Simulation summary

Formula  System  Theory  Remark  Bader charge on the attacked Ge atom [e]  Atoms-in-molecules (AIM) net charge of the leaving germanium [e]  Bader charge of the molecule-derived O [e]  Bader charge of the transferred hydrogen [e]
GeSe in non-crystalline form  reaction Ge-Ge + H2O → Ge-OH + H-Ge of one molecule with one Ge-Ge bond, reactant complex, at a typical 2.56 Å Ge–Ge bond, attacked Ge bonded to 1 Se and 2 Ge, leaving Ge to 1 Se and 3 Ge at 98°, 128° and 132° to the bond  r2SCAN+rVV10  a learned potential made the glass; other bonds change too  0.36  0.30  -1.30  0.62